First-principles data

According to r2SCAN with spin–orbit coupling, electrons in CaTiN2 (Pmmn, No. 59) (remark: The undoped crystal's own electrons and holes change the coefficient by 10 μV/K or more up to 10¹⁸ per cm³ at 900 K, and the second set's often at heavier doping and lower temperature too. Those values hang on the gap, and on giving electrons and holes the same relaxation time. r2SCAN usually makes a gap too narrow. HSE06 gives these bands a gap of 1.84 eV) has a Seebeck coefficient at 900 K and a carrier concentration of 1e+18 cm⁻³ of -559 μV/K, a Seebeck coefficient at 900 K and a carrier concentration of 1e+19 cm⁻³ of -371 μV/K and a Seebeck coefficient at 900 K and a carrier concentration of 1e+20 cm⁻³ of -175 μV/K.